Crystal, Symmetry, System, Functional, Average DOS within approximately ±0.2 eV of the Fermi level [states/eV per atom], Average Fermi velocity [10⁵ m/s], E(ε) − E(0) [meV atom⁻¹], Average in-plane stress (tensile positive) [GPa]
CdSe, Fm-3m, -1% biaxial strain in the (001) plane, r²SCAN, 0.160, 3.154, 2.283, -1.409